Formula  Space group  System  Method  Remark  Result
the aqueous oxidation of the Ge-H bond of GeH2(GeH3)-H (a cluster model of germanium) by H2SO5  -  3 further explicit waters, etchant at 1 mol/L, its parts already together, one-step oxidation  LC-ωPBE-D3(BJ)/SMD//B3LYP-D4  this method missed its lab check; B3LYP-D4 and ωB97M-V disagree, so the saddle may be misplaced; ωB97M-V's barriers for Ge and SiGe are far above those from measured etch rates  Gibbs energy barrier at 25 °C (largest rise from the reactants or any minimum reached first) 138.6 kJ/mol; log10 of the Eyring rate per bond in s⁻¹ (25 °C, 1 mol/L of preassociated etchant) -11.5
bare, unpassivated (0001) surface of the α polymorph of Al2O3  -  surface Al atom (bonded to 3 O, and to P of the adsorbate; 0.2 Å above the adsorbate-free surface's top heavy atom) beside intact adsorbed PCl3, surface coverage 0.73 nm⁻²  HSE06 ΔSCF on r2SCAN+rVV10 geometries  its lab check passed, but had no case like this; at best metastable, as a reacted form is lower  core-level Al 2p3/2 binding-energy shift (relative to the substrate's own line) -0.18 eV
4H-SiC  -  boron–magnesium defect pair (BSi–MgSi), 4H polytype, charge -2, spin 1/2, on the quasi-cubic site of Si and the quasi-cubic site of Si, about C1 symmetry, nucleus: Si with 4 C at 1.87 to 1.90 Å, 1.87 Å from the atom with the most spin  DD-PBE0 on HSE06 geometries  the isotropic part lacks core polarization  isotropic ²⁹Si hyperfine coupling a 29.2 MHz; axial ²⁹Si hyperfine coupling b (A∥ = a + 2b) 0.63 MHz
orthorhombic GeSe  -  gallium on the germanium site (GaGe), using elemental reference phases for the atomic chemical potentials  HSE06  not checked against measurements  formation energy with Fermi level in mid gap -0.14 eV
N2* on Mo(110) at an acac precoverage of 2.3 nm⁻²  -  1.75 nm² cell, acac: acetylacetonate  optB88-vdW//rev-vdW-DF2  the same calculation in rev-vdW-DF2 missed its lab check on clean surfaces; the layer rearranges into a higher form than its reference, and a lower one may exist; the layer has a lower arrangement that the search missed  adsorption energy (negative if bound) -1.11 eV
HfSiO4  I41/amd  Al on Si's site next to Y on Hf's site, charge -1, spin 1/2, about Cs symmetry, nucleus: O with 1 Al at 1.79 Å, 1 Hf at 2.26 Å and 1 Y at 2.28 Å, with the most spin  HSE06  -  principal ¹⁷O hyperfine value (smallest in size) 82.1 MHz; principal ¹⁷O hyperfine value (middle in size) 84.7 MHz; principal ¹⁷O hyperfine value (largest in size) -298 MHz; core-polarization part of the isotropic ¹⁷O hyperfine coupling 106 MHz
SnO2 with an amorphous structure  -  reaction Sn-O + NH3 → Sn-NH2 + H-O of one molecule with one Sn-O bond, for one 2.04 Å Sn–O bond selected for low product energy, attacked Sn coordinated by 6 O, leaving O by 2 Sn, Sn–O–Sn angle 141°  transition-state theory on r2SCAN+rVV10  not checked against measurements; a learned potential made the glass; other bonds change too; rough, as the saddle's unstable mode wasn't resolved; no tunnelling or back reaction  log10 of the prefactor in s⁻¹ (including the zero-point term, 25 °C) 13.3; log10 of the prefactor in s⁻¹ (including the zero-point term, 400 °C) 13.1; log10 of the prefactor in s⁻¹ (including the zero-point term, 900 °C) 13.1
gas-phase GeH4 activation by Pt(CH3)2(CO)2 through oxidative addition to yield PtH(GeH3)(CH3)2(CO)2  -  -  CCSD(T)//ωB97X-D3(BJ)  the same calculation in ωB97M-V missed its lab check on activation energies; its basis overbinds saddles with such heavy atoms, so the barrier is probably too low  activation enthalpy at 298 K (from separated reactants, singlet path) 75.1 kJ/mol
a-In-Ga-O (cation ratio In:Ga = 2:1)  -  O atom (bonded to 3 In; 3.52 Å from the defect) at interstitial H (charge -1; as H on metal; nearest metals In at 1.9 Å, In at 1.9 Å, Ga at 2.3 Å, In at 3.2 Å and Ga at 3.3 Å)  r²SCAN  such values missed their lab check; a learned potential made the glass; usually not the lowest form at this charge  quadrupole coupling C_Q of ¹⁷O 5.25 MHz; field-gradient asymmetry η 0.37
antipolar orthorhombic (Pbca) Hf0.5Zr0.5O2 with Tb on 18.8% of the cation sites and compensating vacancies on 4.69% of the O sites  -  stress-free, one quasi-random Hf13Zr13Tb6O61 cell  r²SCAN  not checked against measurements; the polar phase is strongly distorted; a more distorted form of the stress-free polar phase is lower; the antipolar phase is strongly distorted; a more distorted form of the stress-free antipolar phase is lower  energy relative to the polar Pca21 phase -14.9 meV per formula unit
Si2Cl6 adsorbed on bare Si0.5Ge0.5(100), with buckled dimers (p(2×2))  -  coverage 0.82 per nm², intact  rev-vdW-DF2//r2SCAN+rVV10  the same calculation in r2SCAN+rVV10 missed its lab check; one random arrangement of the alloy; at best metastable, as a reacted form is lower in r2SCAN+rVV10  adsorption energy (negative if bound) -0.68 eV
alpha-quartz SiO2  P3221  Hf on Si's site next to a vacancy of O, charge +2  r²SCAN  such values missed their lab check; an unsure alignment  initial-state O 1s binding-energy shift from the perfect crystal (one atom 3.1 Å from the defect's centre) 1.75 eV; initial-state Si 2p binding-energy shift from the perfect crystal (one atom 3.5 Å from the defect's centre) 1.25 eV; initial-state Si 2p binding-energy shift from the perfect crystal (one atom 3.9 Å from the defect's centre) 1.30 eV; initial-state Si 2p binding-energy shift from the perfect crystal (one atom 4.3 Å from the defect's centre) 1.35 eV; initial-state O 1s binding-energy shift from the perfect crystal (one atom 4.5 Å from the defect's centre) 2.30 eV; initial-state Si 2p binding-energy shift from the perfect crystal (one atom 4.6 Å from the defect's centre) 1.25 eV
P(CH3)3 on the θ-CuAl2(101) surface terminated by Al and Cu  -  -  rev-vdW-DF2  -  shortest bond from adsorbate P to surface Cu 2.28 Å; longest C-P bond length within the adsorbate 1.84 Å
ordered Hf0.5Zr0.5O2  No. 7  fluorine–yttrium defect pair (FO–YHf), polar orthorhombic phase, Hf and Zr in alternate (001) planes, charge -1, spin 1/2, on the O site with 1 Hf and 2 Zr at a mean 2.11 Å, about C1 symmetry, nucleus: Hf with 7 O at 2.06 to 2.23 Å, 3.39 Å from the atom with the most spin  PBEsol on HSE06 geometries  this charge is never the stable one  net spin on the atom (in its Voronoi cell) 0.023 electrons
single Hf adatom on bare W-terminated WC(0001)  -  -  transition-state theory on rev-vdW-DF2 with r2SCAN+rVV10's prefactor  the same calculation in r2SCAN+rVV10 missed its lab check on barriers; only a scale, as the barrier is under 3 kT  rate per path of hopping in the easiest direction (400 °C) 1e+11 s⁻¹
zinc-blende ZnS  F-43m  Re on Zn's site  r2SCAN with HSE06 band edges  a further charge may be stable  lowest stable charge -1 e
ZnGaInO4  -  knocked-on oxygen atom, layered, Ga/Zn-ordered structure, axes b < a < c, bonded to 2 Ga and 2 Zn, 182-atom cell at 0 K, kicked about 3° off [010], 33° from pointing at a bonded neighbour, on a line that passes 0.2 Å from the O atom 3.3 Å ahead  r2SCAN molecular dynamics  -  greatest kinetic energy of any other atom (after a recoil of 11.9 eV) 1.7 eV; greatest kinetic energy of any other atom (after a recoil of 14.3 eV) 2.0 eV; greatest kinetic energy of any other atom (after a recoil of 15.7 eV) 2.1 eV
TiRu  No. 221  V_Ru–N complex, N coordinated by 1 Ru and 4 Ti, vacancy formation energy included, N from NH3 releasing H2, removed Ru referenced to elemental Ru  PBEsol on rescaled r2SCAN geometries  not checked against measurements  solution energy (without zero-point energy) 1.84 eV; solution energy (with zero-point energy from r2SCAN) 1.43 eV
the reaction Ir(CH2CHCHCH)* → Ir* + CH2CHCHCH* on Ir(100)  -  -  harmonic transition-state theory on RPBE//rev-vdW-DF2  -  log10 of the forward rate constant in s⁻¹ (200 °C) 3.9; log10 of the forward rate constant in s⁻¹ (300 °C) 5.5; log10 of the forward rate constant in s⁻¹ (400 °C) 6.6; log10 of the backward rate constant in s⁻¹ (300 °C, per site at unit coverages) 5.0
the gas-phase dissociative ionization e⁻ + MoOCl(NEtMe) → MoOCl⁺ + NEtMe + 2 e⁻  -  -  CCSD(T)//ωB97X-D3(BJ)  not checked against measurements; some of this molecule's thresholds have a large triples correction; a ground state's spin is unsure  thermochemical threshold energy at 0 K 11.79 eV
baddeleyite-type HfO2  -  niobium–scandium defect pair (NbHf–ScHf), global-minimum configuration found for each charge state  DD-r2SCAN  the supercell may bias an open shell's anisotropy; not checked against measurements  lowest principal value of the elastic dipole (positive if it expands the crystal) (charge -1, Fermi level at the valence band top) -4.0 eV; middle principal value of the elastic dipole (positive if it expands the crystal) (charge -1, Fermi level at the valence band top) -1.3 eV; highest principal value of the elastic dipole (positive if it expands the crystal) (charge -1, Fermi level at the valence band top) 2.6 eV
dissociative ionization of gaseous Cr(CO)4 by electron impact to give Cr(CO)3 + CO⁺ + 2 e⁻  -  -  CCSD(T)//ωB97X-D3(BJ)  some of this molecule's thresholds have a large triples correction; a ground state's spin is unsure  thermochemical threshold energy at 0 K 15.96 eV
amorphous In-Ga-Zn oxide (In:Ga:Zn = 2:1:3)  -  O atom (bonded to 1 In and 2 Zn at 1.86 to 2.09 Å), defect-free, quenched sample 3  HSE06 on r2SCAN geometries  such values missed their lab check; a learned potential made the glass  quadrupole coupling C_Q of ¹⁷O 3.95 MHz
amorphous indium hafnium zinc oxide (In:Hf:Zn = 3:1:2 in atomic ratio) with interstitial hydrogen  -  average over sites  HISS  a learned potential made the glass; not checked against measurements  lowest single-hop barrier (charge +1, the proton moves to another O) 0.73 eV
a-In-Zn-O (cation ratio In:Zn = 5:1)  -  O atom (bonded to 4 In; 2.45 Å from the defect) at interstitial H (charge +1; as a hydroxyl; nearest metals In at 2.5 Å, In at 2.6 Å, In at 2.7 Å, In at 2.8 Å and In at 3.2 Å)  r²SCAN  not checked against measurements; a learned potential made the glass; without the cell's charged background, about 0.2 eV higher per unit of positive charge; with the core hole its sign may differ  initial-state O 1s binding-energy shift (relative to its element's mean in the defect-free film) -0.09 eV; initial-state O 1s binding-energy shift (relative to the same atom without the defect) 0.02 eV
extra Ni atom in densified amorphous SiO2  -  defect charge +2, energetically preferred site of each cell, arithmetic mean over cells  r²SCAN  the glass is a bond-switching model  Bader charge of Ni 1.38 e; net spin moment 2 μB
diffusion of the pair of substitutional S and a vacancy on Ti sites along the (011) twin boundary in C54 TiSi2  -  conventional cell with a the shortest and c the longest edge  r²SCAN  not checked against measurements; a path might leave an antisite behind  migration barrier (along [100]) 3.76 eV; migration barrier (along [01-1]) 2.84 eV
amorphous HfO2/amorphous InGaZnO4 heterostructure  -  added F atom (bonded to 1 In at 2.11 Å, 1 Zn at 2.13 Å and 1 Hf at 2.72 Å; 0.9 Å into the amorphous InGaZnO4 from the interface) at an O vacancy with added F (charge +1; 0.9 Å into the amorphous InGaZnO4 from the interface) in a stack  PBEsol ΔSCF on HSE06 geometries  atoms' shifts narrowly missed their lab check; one small model of the interface; includes a wider rearrangement of the stack  core-level F 1s binding energy (from the valence band maximum of amorphous InGaZnO4, calibrated to one measured line) 682.46 eV
rupture of the Si–N linkage of Si(OH)3–NHSiH3 (a molecular model of silicon nitride) on reaction with the F⁻ ion in water  -  with 4 extra explicit water molecules and 1 M etchant, via an associative route  r2SCAN-D4/SMD//B3LYP-D4  this method missed its lab check; ωB97M-V's Si-N barriers are far below those from measured etch rates  Gibbs energy barrier at 25 °C (largest rise from the reactants or any minimum reached first) 42.3 kJ/mol; log10 of the Eyring rate per bond in s⁻¹ (25 °C, 1 mol/L of etchant) 5.4
amorphous 1:1:2 indium-gallium-zinc oxide  -  Ga atom (bonded to 4 O at 1.83 to 1.86 Å), quenched, defect-free, sample ID 8  HSE06 on r2SCAN geometries  such values missed their lab check; a learned potential made the glass  quadrupole coupling C_Q of ⁷¹Ga 20.7 MHz
GaAl3P4  P-43m  interstitial Cl, an ordered alloy  HSE06  a lower state may be missing; this method missed its lab check  transition level above valence band (+1/-1) 1.37 eV; transition level below conduction band (+1/-1) 0.94 eV
short-circuited CoSi2/o-Hf0.5Zr0.5O2/CoSi2 heterostructure (polar Pca2_1 phase, Si-terminated electrodes, all layers (001)-oriented)  -  8 cation planes thick, ordered alloy, fluorite-type CoSi2 strained to fit the film, abrupt single-domain model, polarization counted from cubic fluorite, with 1/2 O added and 1/2 H added for each outermost cation at its top interface, at the top electrode  r2SCAN+rVV10  this method missed its lab check; the electrode is strained by up to 5.1%; an electrode reconstructed; includes any change in the interface's bonding  effective screening length 0.210 Å